CoN2 (space group Pnnm); DFT-HSE06; calculated band gap 0.0 eV
Zn2AgHf (space group Fm-3m), on the lattice of LaAgZn2; HSE12; calculated band gap 0.0 eV
HgNiF6 (space group R-3); PBE0; calculated band gap 3.9 eV
GeAs2Te4 (space group R-3m), -1% biaxial strain in the (0001) plane; DFT-HSE06; calculated band gap 0.5 eV
PbNiLuLi (space group F-43m), +1.5% biaxial strain in the (001) plane; MS-B86bl; calculated band gap 0.3 eV
zircon-type ZrSiO4, +1% biaxial strain in the (110) plane; DFT (LDA); calculated band gap 4.6 eV; vs experimental value: unstrained ZrSiO4 (body-centred tetragonal, I41/amd): band gap = 6.5 eV (approximate)
C13H9BrN2O2S (space group P21/c); optPBE-vdW; calculated band gap 1.8 eV
IrTaTi2 (space group Ama2); DFT (LDA); calculated band gap 0.0 eV